At the LDA + Kubo-Greenwood on PBEsol geometries level, Hf randomly substituted for Ti in orthorhombic titanium disilicide (Fddd) (6.2 defects per 100 lattice sites, i.e. 19% of the Ti sublattice, static lattice, directionally averaged) (remark: over 15% unsure, as the sampled cells differ; the extrapolation to zero broadening is over 20% unsure; unreliable and perhaps mostly an artifact, as the method gives even the perfect crystal a sizable resistivity) shows a ρ_0 of 3.6 μΩ·cm and a residual resistivity per unit defect concentration of 0.58 μΩ cm per % of sites.
According to r2SCAN+rVV10, the band of the N-H stretch of NH bonded to three Ta (12 modes per cell) on θ-TaN(0001), with a full layer of NH in the places of the next N (0.9 nm² cell) (remark: not checked against measurements; an idealized termination) has a surface-normal component of the infrared intensity per cell of 0.9 km/mol.